β-CoAl, (110) surface plane, 8.0 Å film / PBE / density of states within about 0.2 eV of the Fermi level 0.711 states/eV per atom
Ga3 Pt2 [P-3m1, no. 164] / WC / density of states within about 0.2 eV of the Fermi level 0.225 states/eV per atom
Ag1 Al2 Cu1 [P4mm, no. 99], (110) surface plane, 7.9 Å film / PBE+D3 / density of states within about 0.2 eV of the Fermi level 0.382 states/eV per atom
B1 Co1 [Pnma, no. 62], (001) surface plane, 5.8 Å film / PBEsol / density of states within about 0.2 eV of the Fermi level 0.850 states/eV per atom
Re1 Si1 Ti1, (10-10)-oriented slab, about 8 Å thick (on the ordered crystal's own axes), with W for the outermost Re / revPBE / density of states within about 0.2 eV of the Fermi level 0.891 states/eV per atom
ordered MnP0.5As0.5 [Pmc21, no. 26], (010) surface plane, 17.7 Å film / AM05 / density of states within about 0.2 eV of the Fermi level 0.603 states/eV per atom / spin polarisation near the Fermi level -17.26 % / largest spin moment on one atom 3.022 μB
C1 N1 Ti2 [R-3m, no. 166] / PBEsol / density of states within about 0.2 eV of the Fermi level 0.324 states/eV per atom / mean Fermi velocity 6.104 10⁵ m/s
CoNiSi4 [R-3m], (11-20) surface, 7.5 Å film / LDA / density of states within about 0.2 eV of the Fermi level 0.381 states/eV per atom
B4 Os1 Ru1 [Pmm2, no. 25], (110) surface plane, 9.7 Å film / vdW-DF / density of states within about 0.2 eV of the Fermi level 0.318 states/eV per atom
Bi1 S2 Se2 Ta1 [Cm, no. 8], ultrathin sheet, 2 layers / PBE+D3(BJ) / density of states within about 0.2 eV of the Fermi level 0.228 states/eV per atom
rock-salt YSb [Fm-3m, no. 225] / LDA / density of states within about 0.2 eV of the Fermi level 0.147 states/eV per atom
ordered Sn0.25Ge0.75 [Pmn21, no. 31] / PBEsol (remark: doubtful) / density of states within about 0.2 eV of the Fermi level 0.060 states/eV per atom
Al1 Ti1, (110)-oriented slab, about 10 Å thick ({100} on the underlying cubic axes) / PBE / density of states within about 0.2 eV of the Fermi level 0.907 states/eV per atom
EuGe2-type CaSi2 [P-3m1, no. 164], (11-20) surface plane, 7.7 Å film / LDA / density of states within about 0.2 eV of the Fermi level 0.376 states/eV per atom
Hf1 O4 W1 [Cmmm, no. 65] / r²SCAN / density of states within about 0.2 eV of the Fermi level 0.737 states/eV per atom
Hf2 Ta3 [C2/m, no. 12] / LDA / density of states within about 0.2 eV of the Fermi level 1.318 states/eV per atom
Heusler VMn2Al [Fm-3m], (110) surface, 8.1 Å film / LDA (remark: doubtful) / density of states within about 0.2 eV of the Fermi level 1.022 states/eV per atom / spin polarisation near the Fermi level -36.91 % / largest spin moment on one atom 2.032 μB
CaGaN [P4/nmm] / PBE / density of states within about 0.2 eV of the Fermi level 0.146 states/eV per atom
Ge2 Hf3 [P4/mbm, no. 127], (100) surface plane, 14.2 Å film / PBEsol / density of states within about 0.2 eV of the Fermi level 0.805 states/eV per atom
fcc Pd / PW91 / density of states within about 0.2 eV of the Fermi level 2.100 states/eV per atom / mean Fermi velocity 2.929 10⁵ m/s
C1 Hf1 Mo1 N1 [P3m1, no. 156], (11-20) surface plane, 4.4 Å film / LDA / density of states within about 0.2 eV of the Fermi level 0.764 states/eV per atom
Hf2 N3 Ti1 [Immm, no. 71] / PBE / density of states within about 0.2 eV of the Fermi level 0.387 states/eV per atom
Ge1 Sb1 Zr1 [P4/nmm, no. 129], (101) surface plane, 3.5 Å film / PBEsol / density of states within about 0.2 eV of the Fermi level 0.781 states/eV per atom
tetragonal WSi2, (001) surface plane, 3.9 Å film / PBE / density of states within about 0.2 eV of the Fermi level 1.097 states/eV per atom
Re1 S4 W1 [Pm, no. 6], ultrathin sheet, 1 layer / LDA / density of states within about 0.2 eV of the Fermi level 0.493 states/eV per atom
Ge2 P2 Te1 [P-3m1, no. 164], ultrathin sheet, 2 layers / PBEsol / density of states within about 0.2 eV of the Fermi level 0.381 states/eV per atom
Co1 Ni4 [C2/m, no. 12] / PBEsol / density of states within about 0.2 eV of the Fermi level 1.298 states/eV per atom / spin polarisation near the Fermi level -75.54 % / largest spin moment on one atom 1.693 μB
C2 Ni1 Y1 [Amm2, no. 38], (010) surface plane, 4.5 Å film / r²SCAN / density of states within about 0.2 eV of the Fermi level 0.701 states/eV per atom
3R-TaS2 / r2SCAN+D3(BJ) / density of states within about 0.2 eV of the Fermi level 0.746 states/eV per atom / mean Fermi velocity 2.698 10⁵ m/s
Cu [Fm-3m], (001) surface, 7.1 Å film / PBE / density of states within about 0.2 eV of the Fermi level 0.321 states/eV per atom
Pt2GeSi [P21/m], (010) surface, 3.7 Å film / RPBE / density of states within about 0.2 eV of the Fermi level 0.629 states/eV per atom
Ag, (10-10)-oriented slab, about 7 Å thick / PBE (remark: doubtful) / density of states within about 0.2 eV of the Fermi level 0.266 states/eV per atom